DFT results

According to DFT (r2SCAN), the recoil ejection of Br from the surface of bare buckled-dimer Si(100)-p(2×2) + Br (1.7 nm⁻²) (T = 0 K, cell area A = 1.18 nm², outward recoil ⊥ surface, outermost Br bound to 1 surface Si) (remark: Bader's method divides the host's own bonds unreliably) has a mean partial charge from Bader analysis on the silicon attached to it before momentum transfer of 0.53 e.